Calculated properties

| Crystal | Space group | Theory | Surface energy σ [J/m2] |
|---|---|---|---|
| (010) LiMnTiO₄ surface | C2/c | r²SCAN | 0.88 |